{"formula": "amorphous InGaZnO4 of low density (4.75 g/cm³)", "case": "O atom (bonded to 1 In and 2 Ga; 3.09 Å from the defect) at an O vacancy holding one H (charge -1; as H on metal; the missing O was bonded to 1 Ga and 3 Zn; nearest metals Ga at 1.7 Å, Zn at 1.8 Å, Zn at 2.1 Å, Ga at 3.7 Å and In at 3.7 Å)", "xc": "r2SCAN", "remark": "not checked against measurements; a learned potential made the glass; it may ionize in a larger cell; metals trap two of the electrons, and in HSE06 such forms are almost never as stable as charge +1; without the cell's charged background, about 0.2 eV higher per unit of positive charge; with the core hole its sign may differ", "initial-state chemical shift of the O 1s binding energy from its mean in the defect-free film [eV]": -0.13, "O 1s BE shift (initial state only, same atom, defective minus pristine) [eV]": 0.17}